Crystal & Case & Theory & Mean net Bader charge of Y [e] & Mean net Bader charge of Zr [e] & Mean net Bader charge of O [e] \\
\hline
polar orthorhombic (Pca21) ZrO$_{2}$ with Y on 6.25% of the cation sites and compensating vacancies on 1.56% of the O sites & (001) film, -2% biaxial strain, one Zr$_{30}$Y$_{2}$O$_{63}$ SQS & r2SCAN+rVV10 & 2.23 & 2.68 & -1.35 \\